Relaxed structures from a DFT study of Sc on Hf's site next to interstitial H in HfZrO4 (Pc)

They can include metastable forms and reference structures, such as a clean host or a free molecule. Learned potentials proposed many of the starting structures, and made any amorphous part.

A periodic cell (HHf23O96ScZr24, charge -2), relaxed in HSE06:
145
Lattice="-5.2731 -10.1022 5.0861 -5.25 5.0511 -10.1482 5.2808 -5.0511 -10.1641" pbc="T T T"
Zr -0.13 -1.188 -17.755
O -1.39 -4.857 -16.496
O -1.399 0.179 -16.482
O -0.708 -2.195 -15.956
Hf -2.458 -6.212 -15.24
Hf 0.202 -3.866 -15.233
Hf -2.438 -1.182 -15.227
O -3.817 -5.256 -13.958
O -1.184 -4.866 -13.982
O -3.768 -0.118 -13.957
O -1.144 0.188 -13.949
O -4.55 -7.925 -13.423
O -1.918 -7.229 -13.436
O 0.727 -2.849 -13.438
O -1.903 -2.165 -13.424
O -4.528 -2.909 -13.319
Zr -2.777 -8.907 -12.686
Zr -5.41 -6.214 -12.71
Zr -0.143 -6.231 -12.713
Zr -2.793 -3.851 -12.707
Zr 2.502 -3.869 -12.696
Zr -0.101 -1.152 -12.679
Zr -2.758 1.201 -12.665
O -4.039 -10.277 -11.387
O -1.409 -9.921 -11.415
O -4.043 -5.227 -11.426
O 1.23 -5.235 -11.436
O -1.383 -4.851 -11.438
O 3.861 -4.874 -11.414
O -4.025 -0.191 -11.426
O -1.404 0.188 -11.403
O -3.35 -7.888 -10.918
O -0.705 -7.25 -10.947
O -5.964 -7.246 -10.854
O 1.914 -2.858 -10.904
O -5.962 -2.193 -10.857
O -0.694 -2.178 -10.871
O -3.344 2.191 -10.865
O -3.306 -2.882 -10.834
Hf 0.188 -8.927 -10.167
Hf -2.45 -6.205 -10.212
Hf 2.825 -6.242 -10.154
Hf -5.072 -3.86 -10.155
Hf 0.191 -3.875 -10.165
Hf -2.446 -1.183 -10.15
Hf -5.082 1.151 -10.155
Hf -2.44 -11.254 -10.111
Hf -5.037 -8.908 -10.101
O -1.132 -9.93 -8.878
O -3.808 -5.225 -8.903
O 1.458 -5.214 -8.915
O -6.445 -4.867 -8.881
O -1.189 -4.867 -8.896
O 4.086 -4.882 -8.884
O -3.821 -0.181 -8.884
O -6.443 0.171 -8.87
O -1.206 0.169 -8.87
O -3.764 -10.239 -8.839
O -1.917 -7.241 -8.527
O -1.906 -12.311 -8.362
O 0.754 -7.895 -8.431
O 0.711 -2.873 -8.353
O -4.517 -7.895 -8.302
O -7.176 -7.228 -8.339
O 3.355 -7.235 -8.347
O -4.545 -2.875 -8.332
O -7.18 -2.183 -8.33
O -1.922 -2.185 -8.33
O -4.553 2.176 -8.335
Zr -0.175 -6.278 -7.655
Zr -0.141 -11.28 -7.58
Zr 2.46 -8.918 -7.601
Zr -5.395 -6.221 -7.605
Zr -8.047 -3.866 -7.602
Zr -2.78 -3.886 -7.604
Zr 2.481 -3.884 -7.606
Zr -5.414 -1.19 -7.595
Zr -0.157 -1.198 -7.601
Zr -2.785 1.187 -7.602
Zr -2.663 -8.792 -7.458
O 1.238 -10.29 -6.352
O -1.476 -10.085 -6.369
O 1.212 -5.26 -6.362
O -4.038 -5.209 -6.369
O -4.065 -10.247 -6.297
O -9.301 -5.242 -6.318
O -6.674 -4.867 -6.33
O -1.368 -4.914 -6.329
O -4.04 -0.176 -6.334
O -1.412 0.176 -6.328
O -0.99 -7.573 -6.236
O -0.718 -12.341 -5.78
O 1.872 -7.862 -5.829
O -5.999 -7.242 -5.798
O -8.609 -2.867 -5.787
O -3.337 -2.857 -5.799
O 1.906 -2.868 -5.806
O -5.978 -2.193 -5.797
O -0.715 -2.213 -5.785
O -3.348 2.213 -5.802
O -3.399 -7.877 -5.695
Hf 0.183 -13.988 -5.066
Hf -2.468 -11.294 -5.053
Hf -7.718 -6.224 -5.063
Hf -5.073 -3.895 -5.083
Hf 0.18 -3.917 -5.067
Hf -2.443 -1.183 -5.058
Hf -5.109 -8.918 -5.043
Sc 0.191 -8.898 -5.043
Hf -2.289 -6.269 -4.995
H -0.339 -6.407 -4.562
O -3.858 -10.306 -3.783
O -1.238 -9.917 -3.808
O -3.847 -5.261 -3.83
O -9.089 -5.24 -3.779
O -6.466 -4.87 -3.804
O -3.83 -0.157 -3.818
O -1.184 0.187 -3.807
O -1.303 -4.652 -3.74
O -7.192 -7.239 -3.271
O -4.561 -2.864 -3.295
O 0.71 -2.852 -3.265
O -1.928 -12.299 -3.246
O -4.593 -7.959 -3.207
O -1.983 -7.204 -3.17
O -1.965 -2.105 -3.218
Zr -0.169 -6.218 -2.619
Zr -2.802 -8.952 -2.518
Zr -5.418 -6.238 -2.534
Zr -2.816 -3.857 -2.537
Zr -0.16 -1.19 -2.53
O -1.42 -9.932 -1.257
O -4.051 -5.231 -1.269
O -4.051 -10.291 -1.244
O -1.414 -4.866 -1.247
O -3.347 -7.921 -0.692
O -5.984 -7.24 -0.715
O -3.354 -2.851 -0.726
O -0.712 -2.197 -0.711
Hf -2.452 -11.295 0.01
Hf -5.088 -8.91 0.019
Hf -2.437 -6.231 0
O -3.826 -10.282 1.279
O -3.815 -5.226 1.262
O -4.564 -7.929 1.828

A periodic cell (HHf23O96ScZr24, charge -1, net moment 1 μB), relaxed in HSE06:
145
Lattice="-5.2731 -10.1022 5.0861 -5.25 5.0511 -10.1482 5.2808 -5.0511 -10.1641" pbc="T T T"
Zr -0.133 -1.196 -17.765
O -1.364 -4.861 -16.494
O -1.404 0.171 -16.49
O -0.682 -2.189 -15.947
Hf -2.43 -6.23 -15.234
Hf 0.202 -3.883 -15.231
Hf -2.433 -1.206 -15.222
O -1.183 -4.877 -13.971
O -3.781 -0.133 -13.97
O -1.162 0.179 -13.96
O -3.806 -5.301 -13.934
O -4.556 -7.945 -13.398
O -1.904 -7.245 -13.416
O -4.516 -2.914 -13.379
O 0.725 -2.868 -13.426
O -1.9 -2.172 -13.413
Zr -2.779 -8.919 -12.686
Zr -5.411 -6.238 -12.677
Zr -0.149 -6.226 -12.685
Zr -2.809 -3.857 -12.692
Zr 2.499 -3.863 -12.696
Zr -0.131 -1.179 -12.691
Zr -2.763 1.187 -12.676
O -4.034 -10.288 -11.407
O -1.401 -9.921 -11.418
O -4.038 -5.242 -11.392
O 1.237 -5.227 -11.425
O -1.399 -4.869 -11.419
O 3.869 -4.862 -11.418
O -4.001 -0.18 -11.417
O -1.383 0.193 -11.414
O -3.336 -7.91 -10.869
O -5.982 -7.258 -10.865
O -0.706 -7.236 -10.866
O 1.926 -2.847 -10.893
O -5.997 -2.219 -10.866
O -0.703 -2.18 -10.878
O -3.34 2.197 -10.87
O -3.327 -2.869 -10.845
Hf 0.196 -8.928 -10.154
Hf -2.45 -6.22 -10.153
Hf 2.837 -6.232 -10.157
Hf 0.193 -3.858 -10.175
Hf -2.447 -1.17 -10.159
Hf -5.075 1.157 -10.157
Hf -2.44 -11.281 -10.147
Hf -5.075 -8.93 -10.141
Hf -5.078 -3.861 -10.143
O -3.811 -10.282 -8.879
O -1.185 -9.919 -8.894
O -3.81 -5.233 -8.862
O 1.442 -5.228 -8.902
O -6.449 -4.874 -8.875
O -1.19 -4.851 -8.903
O 4.078 -4.883 -8.89
O -3.82 -0.182 -8.883
O -6.447 0.172 -8.876
O -1.187 0.178 -8.888
O -1.914 -12.285 -8.351
O 0.718 -7.915 -8.362
O 0.706 -2.876 -8.354
O -4.547 -7.919 -8.343
O -7.181 -7.227 -8.334
O -1.905 -7.224 -8.332
O 3.347 -7.234 -8.348
O -4.553 -2.875 -8.325
O -7.186 -2.179 -8.325
O -1.926 -2.175 -8.335
O -4.553 2.17 -8.337
Zr -0.13 -6.207 -7.694
Zr -0.14 -11.271 -7.603
Zr -2.766 -8.923 -7.603
Zr 2.473 -8.917 -7.588
Zr -5.407 -6.234 -7.603
Zr -8.046 -3.864 -7.593
Zr -2.779 -3.862 -7.593
Zr 2.485 -3.868 -7.606
Zr -5.411 -1.178 -7.605
Zr -0.149 -1.189 -7.609
Zr -2.779 1.18 -7.607
O 1.285 -10.355 -6.353
O -1.414 -9.952 -6.361
O -4.036 -10.268 -6.332
O 1.202 -5.264 -6.349
O -9.306 -5.239 -6.324
O -4.055 -5.218 -6.321
O -6.675 -4.872 -6.329
O -1.407 -4.922 -6.341
O -4.028 -0.19 -6.334
O -1.402 0.18 -6.337
O -0.703 -12.302 -5.792
O -3.324 -7.886 -5.804
O 1.94 -7.924 -5.806
O -0.662 -7.293 -5.811
O -5.974 -7.242 -5.791
O -8.595 -2.89 -5.759
O -3.343 -2.864 -5.779
O 1.906 -2.863 -5.813
O -5.978 -2.191 -5.798
O -0.724 -2.21 -5.802
O -3.342 2.19 -5.8
Hf 0.183 -13.98 -5.067
Hf -2.436 -11.266 -5.07
Hf -5.077 -8.923 -5.064
H -0.143 -6.76 -5.149
Hf -7.719 -6.227 -5.063
Hf -5.101 -3.866 -5.061
Hf 0.172 -3.899 -5.062
Hf -2.445 -1.177 -5.061
Sc 0.254 -9.078 -5.014
Hf -2.501 -6.193 -5.022
O -3.831 -10.282 -3.805
O -1.21 -9.956 -3.793
O -9.097 -5.244 -3.792
O -3.874 -5.23 -3.795
O -6.474 -4.874 -3.799
O -1.3 -4.715 -3.781
O -3.831 -0.167 -3.809
O -1.19 0.191 -3.81
O -1.93 -12.308 -3.268
O -4.565 -7.923 -3.265
O -7.195 -7.236 -3.258
O -1.972 -7.213 -3.275
O -4.567 -2.86 -3.263
O 0.704 -2.855 -3.271
O -1.953 -2.121 -3.227
Zr -0.169 -6.221 -2.598
Zr -2.772 -8.92 -2.532
Zr -5.428 -6.239 -2.522
Zr -2.796 -3.85 -2.519
Zr -0.158 -1.183 -2.532
O -4.049 -10.288 -1.256
O -1.421 -9.933 -1.252
O -4.046 -5.231 -1.259
O -1.411 -4.858 -1.245
O -3.363 -7.907 -0.719
O -5.988 -7.244 -0.715
O -3.358 -2.848 -0.706
O -0.717 -2.193 -0.715
Hf -2.462 -11.286 0.011
Hf -5.082 -8.921 0.013
Hf -2.443 -6.23 0.003
O -3.831 -10.275 1.274
O -3.839 -5.222 1.268
O -4.565 -7.921 1.826

A periodic cell (HHf23O96ScZr24, charge +1, net moment 1 μB), relaxed in HSE06:
145
Lattice="-5.2731 -10.1022 5.0861 -5.25 5.0511 -10.1482 5.2808 -5.0511 -10.1641" pbc="T T T"
Zr -0.155 -1.229 -17.746
O -1.316 -4.778 -16.542
O -1.397 0.181 -16.486
O -0.682 -2.169 -15.925
Sc -2.358 -6.037 -15.311
Hf 0.216 -3.872 -15.231
Hf -2.437 -1.175 -15.218
O -1.151 -4.871 -13.959
O -3.818 -0.175 -13.959
O -1.181 0.186 -13.956
O -3.783 -5.259 -13.929
O -4.528 -7.955 -13.387
O -4.538 -2.871 -13.426
O 0.743 -2.859 -13.417
O -1.907 -2.172 -13.415
O -1.999 -7.188 -13.328
H -2.758 -6.613 -13.141
Zr -5.417 -6.24 -12.683
Zr -0.081 -6.185 -12.661
Zr 2.509 -3.854 -12.685
Zr -2.766 -3.849 -12.68
Zr -0.134 -1.179 -12.687
Zr -2.775 1.183 -12.687
Zr -2.825 -9.051 -12.64
O -4.031 -10.305 -11.408
O -1.403 -9.942 -11.4
O -4.024 -5.253 -11.407
O 1.24 -5.213 -11.406
O -1.398 -4.874 -11.417
O 3.856 -4.876 -11.401
O -4.033 -0.183 -11.412
O -1.399 0.192 -11.408
O -3.334 -7.927 -10.871
O -5.977 -7.253 -10.872
O -0.694 -7.233 -10.87
O -3.337 -2.859 -10.877
O 1.96 -2.852 -10.873
O -5.972 -2.2 -10.892
O -0.699 -2.189 -10.877
O -3.352 2.205 -10.886
Hf 0.186 -8.919 -10.157
Hf -5.064 -3.875 -10.152
Hf -2.43 -11.3 -10.12
Hf -5.079 -8.924 -10.135
Hf -2.437 -6.237 -10.135
Hf 2.81 -6.242 -10.147
Hf 0.189 -3.859 -10.134
Hf -2.441 -1.174 -10.146
Hf -5.078 1.168 -10.146
O -3.815 -10.278 -8.88
O -1.183 -9.918 -8.883
O -3.82 -5.229 -8.879
O 1.443 -5.23 -8.884
O -6.454 -4.875 -8.888
O -1.186 -4.872 -8.884
O 4.059 -4.89 -8.872
O -3.816 -0.178 -8.883
O -6.457 0.16 -8.903
O -1.183 0.179 -8.88
O 0.72 -7.917 -8.363
O 3.345 -7.239 -8.351
O -7.178 -2.189 -8.36
O -1.892 -12.283 -8.334
O -4.553 -7.919 -8.34
O -7.189 -7.228 -8.334
O -1.92 -7.235 -8.338
O -4.552 -2.869 -8.348
O 0.719 -2.864 -8.348
O -1.918 -2.183 -8.347
O -4.558 2.159 -8.327
Zr -8.022 -3.898 -7.686
Zr -0.121 -11.268 -7.627
Zr -2.774 -8.922 -7.6
Zr 2.482 -8.925 -7.63
Zr -5.407 -6.242 -7.604
Zr -0.15 -6.241 -7.607
Zr -2.787 -3.864 -7.604
Zr 2.477 -3.874 -7.604
Zr -5.415 -1.183 -7.602
Zr -0.15 -1.185 -7.607
Zr -2.775 1.178 -7.606
O 1.245 -10.262 -6.367
O -4.035 -10.283 -6.331
O -1.396 -9.945 -6.339
O -9.308 -5.183 -6.325
O -4.059 -5.225 -6.337
O 1.217 -5.235 -6.338
O -1.419 -4.877 -6.338
O -6.707 -4.844 -6.329
O -4.019 -0.2 -6.325
O -1.398 0.186 -6.329
O -0.614 -12.313 -5.8
O -3.354 -7.907 -5.802
O 1.93 -7.91 -5.804
O -0.718 -7.261 -5.801
O -5.982 -7.229 -5.786
O -3.371 -2.851 -5.79
O 1.908 -2.861 -5.809
O -8.633 -2.774 -5.802
O -6.047 -2.2 -5.808
O -0.727 -2.201 -5.807
O -3.335 2.189 -5.796
Hf -2.442 -11.269 -5.062
Hf -5.082 -8.924 -5.067
Hf 0.2 -8.928 -5.072
Hf -7.72 -6.237 -5.075
Hf -2.459 -6.228 -5.071
Hf -5.106 -3.854 -5.08
Hf 0.171 -3.879 -5.073
Hf -2.446 -1.177 -5.069
Hf 0.122 -14.034 -5.028
O -3.814 -10.278 -3.811
O -1.184 -9.928 -3.811
O -9.131 -5.276 -3.799
O -3.855 -5.219 -3.813
O -1.208 -4.874 -3.814
O -6.509 -4.831 -3.789
O -3.808 -0.166 -3.79
O -1.182 0.175 -3.793
O -1.91 -12.301 -3.283
O -4.562 -7.92 -3.261
O -7.199 -7.221 -3.261
O -1.934 -7.228 -3.269
O 0.697 -2.869 -3.272
O -4.624 -2.849 -3.269
O -1.941 -2.181 -3.257
Zr -2.783 -8.914 -2.525
Zr -5.423 -6.237 -2.531
Zr -0.158 -6.234 -2.539
Zr -2.803 -3.871 -2.539
Zr -0.156 -1.193 -2.518
O -4.047 -10.289 -1.262
O -1.411 -9.932 -1.267
O -4.053 -5.231 -1.268
O -1.42 -4.862 -1.277
O -3.351 -7.923 -0.713
O -5.976 -7.248 -0.711
O -3.362 -2.852 -0.739
O -0.72 -2.187 -0.707
Hf -2.456 -11.297 -0.006
Hf -5.092 -8.934 0.007
Hf -2.453 -6.23 -0.01
O -3.833 -10.296 1.259
O -3.837 -5.235 1.256
O -4.54 -7.924 1.831

A periodic cell (HHf23O96ScZr24), relaxed in HSE06:
145
Lattice="-5.2731 -10.1022 5.0861 -5.25 5.0511 -10.1482 5.2808 -5.0511 -10.1641" pbc="T T T"
Zr -0.159 -1.202 -17.768
O -1.351 -4.818 -16.534
O -1.393 0.186 -16.488
O -0.695 -2.181 -15.944
Sc -2.428 -6.179 -15.358
Hf 0.183 -3.886 -15.231
Hf -2.434 -1.172 -15.222
O -1.164 -4.888 -13.957
O -3.816 -0.176 -13.956
O -1.18 0.183 -13.956
O -3.796 -5.274 -13.939
O -4.53 -7.939 -13.383
O -4.539 -2.876 -13.42
O 0.724 -2.865 -13.421
O -1.909 -2.178 -13.422
O -2 -7.19 -13.316
H -2.753 -6.602 -13.14
Zr -5.428 -6.23 -12.68
Zr -0.086 -6.181 -12.668
Zr -2.767 -3.865 -12.698
Zr 2.502 -3.852 -12.685
Zr -0.138 -1.185 -12.686
Zr -2.775 1.184 -12.682
Zr -2.824 -9.052 -12.644
O -4.037 -10.299 -11.406
O -1.408 -9.938 -11.396
O -4.023 -5.253 -11.409
O 1.241 -5.212 -11.408
O -1.399 -4.871 -11.414
O 3.869 -4.861 -11.419
O -4.04 -0.184 -11.41
O -1.406 0.184 -11.41
O -3.334 -7.926 -10.864
O -5.977 -7.242 -10.863
O -0.695 -7.23 -10.865
O -3.336 -2.861 -10.882
O 1.923 -2.848 -10.879
O -5.972 -2.196 -10.881
O -0.707 -2.188 -10.874
O -3.342 2.191 -10.873
Hf 2.83 -6.217 -10.151
Hf -2.437 -11.303 -10.121
Hf -5.08 -8.914 -10.132
Hf 0.189 -8.912 -10.145
Hf -2.436 -6.236 -10.134
Hf -5.067 -3.876 -10.145
Hf 0.186 -3.858 -10.135
Hf -2.448 -1.177 -10.145
Hf -5.079 1.174 -10.144
O -3.818 -10.278 -8.878
O -1.179 -9.923 -8.875
O -3.813 -5.227 -8.878
O 1.447 -5.222 -8.885
O -6.44 -4.876 -8.878
O -1.185 -4.872 -8.88
O 4.071 -4.866 -8.888
O -3.816 -0.173 -8.879
O -6.453 0.173 -8.9
O -1.188 0.184 -8.882
O 0.717 -7.909 -8.355
O 3.343 -7.228 -8.355
O -4.544 -2.865 -8.35
O -1.914 -12.279 -8.335
O -4.555 -7.918 -8.338
O -7.188 -7.232 -8.327
O -1.919 -7.232 -8.335
O 0.715 -2.862 -8.343
O -7.185 -2.174 -8.348
O -1.915 -2.18 -8.344
O -4.56 2.17 -8.332
Zr -0.133 -11.275 -7.6
Zr -2.779 -8.917 -7.6
Zr 2.487 -8.921 -7.615
Zr -5.412 -6.228 -7.601
Zr -0.143 -6.234 -7.604
Zr -2.781 -3.863 -7.603
Zr 2.487 -3.865 -7.607
Zr -8.052 -3.837 -7.569
Zr -5.415 -1.181 -7.598
Zr -0.148 -1.175 -7.605
Zr -2.782 1.188 -7.601
O 1.213 -10.241 -6.368
O -4.044 -10.28 -6.329
O -1.415 -9.917 -6.331
O -9.308 -5.241 -6.314
O -4.044 -5.228 -6.335
O 1.224 -5.227 -6.338
O -6.674 -4.876 -6.326
O -1.409 -4.869 -6.336
O -4.026 -0.191 -6.325
O -1.402 0.186 -6.336
O -0.72 -12.285 -5.793
O -3.353 -7.903 -5.796
O 1.921 -7.898 -5.802
O -5.985 -7.242 -5.784
O -0.716 -7.248 -5.796
O -8.636 -2.856 -5.809
O -3.349 -2.859 -5.787
O 1.917 -2.852 -5.796
O -5.99 -2.202 -5.823
O -0.719 -2.191 -5.8
O -3.347 2.188 -5.79
Hf 0.198 -13.953 -5.071
Hf -2.454 -11.27 -5.068
Hf -5.087 -8.923 -5.064
Hf 0.192 -8.927 -5.071
Hf -7.72 -6.234 -5.073
Hf -2.455 -6.222 -5.069
Hf -5.101 -3.856 -5.083
Hf 0.18 -3.87 -5.071
Hf -2.448 -1.172 -5.071
O -3.83 -10.272 -3.798
O -1.197 -9.917 -3.806
O -9.125 -5.271 -3.79
O -3.846 -5.216 -3.805
O -1.201 -4.871 -3.811
O -6.501 -4.831 -3.784
O -3.814 -0.167 -3.792
O -1.19 0.179 -3.805
O -1.927 -12.28 -3.265
O -4.564 -7.912 -3.262
O -7.199 -7.217 -3.253
O -1.932 -7.227 -3.268
O 0.699 -2.866 -3.267
O -4.625 -2.848 -3.267
O -1.944 -2.177 -3.26
Zr -2.789 -8.91 -2.524
Zr -5.423 -6.232 -2.523
Zr -0.159 -6.236 -2.535
Zr -2.803 -3.86 -2.53
Zr -0.154 -1.179 -2.525
O -1.414 -9.92 -1.26
O -4.059 -5.221 -1.259
O -1.425 -4.865 -1.275
O -4.044 -10.284 -1.249
O -3.357 -7.903 -0.728
O -5.986 -7.249 -0.717
O -3.36 -2.84 -0.733
O -0.724 -2.191 -0.717
Hf -2.46 -11.271 0.022
Hf -5.084 -8.925 0.017
Hf -2.457 -6.224 0.001
O -3.831 -10.268 1.288
O -3.829 -5.222 1.265
O -4.571 -7.907 1.805

A periodic cell (HHf23O96ScZr24, charge +1, net moment 1 μB), relaxed in HSE06:
145
Lattice="-5.2731 -10.1022 5.0861 -5.25 5.0511 -10.1482 5.2808 -5.0511 -10.1641" pbc="T T T"
Zr -0.134 -1.178 -17.766
O -1.373 -4.858 -16.48
O -1.398 0.178 -16.496
O -0.702 -2.195 -15.947
Hf -2.429 -6.239 -15.226
Hf 0.201 -3.883 -15.228
Hf -2.425 -1.201 -15.242
O -3.873 -0.244 -13.957
O -1.204 0.155 -13.964
O -3.798 -5.235 -13.938
O -1.166 -4.89 -13.948
O -4.545 -7.928 -13.413
O -1.906 -7.237 -13.404
O 0.69 -2.872 -13.414
O -4.532 -2.819 -13.432
O -1.996 -2.213 -13.425
Zr -2.776 -8.922 -12.686
Zr -5.403 -6.242 -12.675
Zr -0.129 -6.247 -12.672
Zr 2.495 -3.865 -12.693
Zr -0.147 -1.179 -12.681
Zr -2.782 1.176 -12.682
Zr -2.715 -3.94 -12.649
O -4.038 -10.286 -11.409
O -1.403 -9.922 -11.417
O -4.03 -5.232 -11.401
O 1.237 -5.221 -11.415
O -1.39 -4.89 -11.403
O 3.868 -4.867 -11.429
O -4.045 -0.162 -11.389
O -1.413 0.175 -11.417
O -3.345 -7.916 -10.862
O -5.979 -7.253 -10.87
O -0.709 -7.24 -10.85
O -3.336 -2.868 -10.87
O 1.93 -2.84 -10.886
O -5.971 -2.185 -10.881
O -0.718 -2.197 -10.895
O -3.335 2.197 -10.879
Hf -2.447 -11.283 -10.152
Hf 2.834 -6.227 -10.159
Hf 0.206 -3.848 -10.162
Hf -5.083 -8.933 -10.141
Hf 0.187 -8.933 -10.15
Hf -2.457 -6.246 -10.13
Hf -5.073 -3.866 -10.129
Hf -2.451 -1.182 -10.142
Hf -5.069 1.204 -10.108
O -3.834 -10.294 -8.884
O -1.198 -9.923 -8.894
O -3.819 -5.229 -8.868
O 1.442 -5.225 -8.892
O -6.453 -4.883 -8.872
O -1.191 -4.85 -8.907
O 4.073 -4.872 -8.895
O -3.811 -0.171 -8.87
O -6.452 0.175 -8.871
O -1.17 0.178 -8.891
O -1.925 -12.287 -8.351
O 0.712 -7.911 -8.352
O 3.348 -7.236 -8.352
O -4.548 -7.929 -8.341
O -7.187 -7.249 -8.334
O -1.906 -7.223 -8.308
O -4.549 -2.865 -8.335
O 0.717 -2.871 -8.349
O -7.183 -2.186 -8.337
O -1.915 -2.178 -8.344
O -4.545 2.186 -8.327
Zr -0.133 -6.191 -7.715
Zr -0.149 -11.293 -7.618
Zr -2.779 -8.94 -7.618
Zr 2.476 -8.915 -7.589
Zr -5.416 -6.245 -7.603
Zr -8.046 -3.872 -7.592
Zr -2.781 -3.857 -7.596
Zr 2.494 -3.856 -7.611
Zr -5.412 -1.175 -7.599
Zr -0.14 -1.176 -7.616
Zr -2.769 1.184 -7.596
O 1.286 -10.372 -6.368
O -1.404 -9.937 -6.359
O -4.049 -10.273 -6.341
O 1.196 -5.262 -6.338
O -9.306 -5.241 -6.327
O -4.052 -5.234 -6.323
O -6.671 -4.877 -6.329
O -1.415 -4.911 -6.345
O -4.029 -0.192 -6.327
O -1.396 0.18 -6.34
O -0.703 -12.295 -5.797
O -3.291 -7.906 -5.796
O 1.891 -7.914 -5.793
O -5.964 -7.248 -5.792
O -8.593 -2.891 -5.765
O -3.345 -2.868 -5.785
O 1.914 -2.874 -5.797
O -5.981 -2.193 -5.798
O -0.723 -2.199 -5.814
O -3.35 2.186 -5.791
O -0.64 -7.228 -5.729
H 0.112 -6.76 -5.346
Hf 0.188 -13.979 -5.073
Hf -2.432 -11.268 -5.069
Sc 0.225 -9.125 -5.115
Hf -5.074 -8.921 -5.061
Hf -7.713 -6.228 -5.06
Hf -5.103 -3.872 -5.072
Hf 0.172 -3.854 -5.085
Hf -2.452 -1.171 -5.07
Hf -2.519 -6.195 -5.049
O -3.814 -10.275 -3.808
O -1.175 -9.924 -3.784
O -9.096 -5.24 -3.794
O -3.845 -5.226 -3.795
O -6.464 -4.876 -3.798
O -1.24 -4.83 -3.814
O -3.824 -0.175 -3.799
O -1.19 0.178 -3.812
O -1.926 -12.288 -3.266
O -4.527 -7.905 -3.278
O -7.183 -7.241 -3.262
O -1.885 -7.217 -3.252
O -4.568 -2.87 -3.267
O 0.697 -2.893 -3.273
O -1.931 -2.166 -3.26
Zr -2.765 -8.92 -2.531
Zr -5.426 -6.239 -2.516
Zr -0.228 -6.103 -2.475
Zr -2.817 -3.832 -2.525
Zr -0.153 -1.181 -2.534
O -4.035 -10.29 -1.259
O -4.051 -5.23 -1.255
O -1.405 -9.916 -1.246
O -1.43 -4.846 -1.248
O -3.352 -7.908 -0.721
O -5.99 -7.251 -0.718
O -3.37 -2.84 -0.732
O -0.722 -2.189 -0.719
Hf -2.452 -11.279 0.011
Hf -5.083 -8.929 0.01
Hf -2.472 -6.233 0.027
O -3.835 -10.291 1.276
O -3.842 -5.214 1.27
O -4.562 -7.925 1.813
